[mBJ] Mg₃BN₃ (magnesium boronitride) (P4/mmm), under biaxial strain of +2% in the (001) plane: computed band gap = 1.11 eV